{"formula": "monoclinic BrCl5In6", "sg": "C2/m", "xc": "r2SCAN+rVV10", "volume [Å³/atom]": 29.6}